According to hybrid DFT (HSE06), the (0001) facet of kawazulite (Bi2Te2Se) (top layer Te, then Bi, from the bulk band edges) has an electron affinity of 4.60 eV.
According to r2SCAN+rVV10, Zr3NbS8 (R-3m) has a net magnetization of 0.00 μB per atom.